Task: estimate the r2SCAN+rVV10 result for the (021) surface of thallic sulfide in Cc.
Answer: surface formation energy 0.33 J/m^2

Q: What does DFT-r2SCAN give for NiV2S4 in C2/m?
A: The site magnetic moment (max.) is 1.57 Bohr magnetons, the saturation magnetization is 0.21 T, the magnitude of the spin polarisation P at the Fermi energy is 100 % and the magnetic energy difference ΔE = E_other − E_FM (lowest-energy other order) is -61 meV per magnetic atom.

Q: What does r2SCAN+rVV10 give for RbV5Se8 in C2/m (remark: the magnetic order is undecided)?
A: The magnetization M is 0.14 Bohr magnetons per atom.

Task: estimate the DFT-r2SCAN result for Fe6CoGe in R-3m.
Answer: first-step mass gain due to S uptake 11.8 %